compound; theory; remark; forward activation barrier from the adsorbed reactant [eV]
the reaction COOH* → COH* + O* on Ru(10-15); optB88-vdW//rev-vdW-DF2; the same calculation in rev-vdW-DF2 missed its lab check; 1.02